{"formula": "ordered MgSe0.6Te0.4", "sg": "R3m, rhombohedral", "xc": "LDA", "remark": "doubtful: it includes the strain energy of another functional's geometry", "ΔE_f [eV atom⁻¹]": -1.1}